Computed values

With r²SCAN+rVV10, we obtain for a (0 1 1) slab of triclinic Y₆IrI₁₀ (P-1, No. 2) (top layer I, then I (out of YI), I, Y (out of YI), Y and Y, from the bulk band edges) an electron affinity of 3.89 eV.